At the DFT-PBEsol level, GaCdAsS in R3m shows a formation energy of -0.47 eV/atom. At the PET-OMAD-S (machine-learned potential) level, ZrAl$_2$Ga intermetallic in P4/mmm shows a formation energy of -0.50 eV/atom. According to MS0, cesium zinc arsenide (CsZnAs) in C2/m has a formation energy of -0.45 eV/atom. According to rSCAN, Ba$_2$SbCl in R-3m has a formation energy of -1.87 eV/atom. At the DFT (r2SCAN) level, AgSnSb in F-43m shows a formation energy of 0.12 eV/atom. According to hybrid DFT (HSE06), CuCdAlTe3 in Cm has a formation energy of -0.52 eV/atom. At the optB86b-vdW level, Nb$_3$TiS$_5$Se$_3$ in P3m1 (remark: doubtful: it includes the strain energy of another functional's geometry) shows a formation energy of -1.11 eV/atom. At the DFT (r2SCAN) level, YCoGa2 in Cmcm shows a formation energy of -0.52 eV/atom. At the DFT (LDA) level, WTa$_2$CO$_2$ in Amm2 (remark: doubtful: it includes the strain energy of another functional's geometry) shows a formation energy of -1.16 eV/atom. According to DFT (LDA), Al$_2$Ta$_8$SiGe in P422 has a formation energy of -0.32 eV/atom. According to mBEEF, SrSeO$_4$ in I4$_1$/amd has a formation energy of -1.94 eV/atom. As measured, SrSeO4 (P21/c) has a formation enthalpy of -1143 kJ/mol (298 K). According to PET-OMAD-S (machine-learned potential), AgAu$_3$Al intermetallic in Cm has a formation energy of -0.21 eV/atom. According to SCAN, CaMn$_2$Bi$_2$ intermetallic in P-3m1 (remark: not the ground state; doubtful: it includes the strain energy of another functional's geometry) has a formation energy of -0.28 eV/atom. According to MS2, SnBaSSe in Pmm2 (remark: doubtful: it includes the strain energy of another functional's geometry) has a formation energy of -1.29 eV/atom. At the DFT-PBEsol level, MgCaLi$_2$BrCl$_5$ in P1 shows a formation energy of -2.01 eV/atom. At the vdW-DF3-opt1 level, CsAlTe2 in C2/c (remark: doubtful: it includes the strain energy of another functional's geometry) shows a formation energy of -0.85 eV/atom. At the hybrid DFT (HSE06) level, Ti6ZnSn in Pm-3 shows a formation energy of -0.16 eV/atom. At the DFT (LDA) level, MgZrCo intermetallic in Cmcm shows a formation energy of -0.21 eV/atom. At the DFT-PBEsol level, Mo$_6$IrPt intermetallic in Pm-3 shows a formation energy of -0.10 eV/atom. At the DFT (LDA) level, GaInRbCsO$_4$ in I-4 shows a formation energy of -1.84 eV/atom. At the BEEF-vdW level, barium strontium nickel silicide (BaSrNi$_2$Si$_2$) in Imma shows a formation energy of -0.47 eV/atom. According to r2SCAN-L, BaCa$_2$Mg intermetallic in P4/mmm has a formation energy of 0.00 eV/atom. According to PET-OMAD-S (machine-learned potential), TaNbCu3Ag3 in P4mm, tetragonal has a formation energy of 0.23 eV/atom. According to DFT-PBEsol, zinc yttrium gallium silicide (Zn$_2$Y$_6$Ga$_3$Si) in I4mm has a formation energy of -0.55 eV/atom. At the DFT (LDA) level, CdSbSe$_3$ in R-3 shows a formation energy of -0.13 eV/atom. At the vdW-DF3-opt1 level, ZrGe$_2$S$_5$Te in Cm shows a formation energy of -0.63 eV/atom. According to DFT-PBEsol, TaRuCo intermetallic in P6$_3$/mmc has a formation energy of -0.30 eV/atom. According to DFT-PBEsol, calcium silver tin selenide (CaAg$_2$SnSe$_4$) in I-4 has a formation energy of -0.57 eV/atom. According to r2SCAN+D3(BJ), Hf2ZrTiN2 in Amm2 has a formation energy of -1.40 eV/atom. According to hybrid DFT (HSE06), tungsten tin phosphide (W$_2$SnP) in P4mm has a formation energy of 0.09 eV/atom. At the PET-OMat-S (machine-learned potential) level, Ta$_4$WV intermetallic in P4/mmm shows a formation energy of -0.02 eV/atom. According to RPA@r2SCAN, Ga$_5$BN$_6$ in P3m1 has a formation energy of -0.54 eV/atom.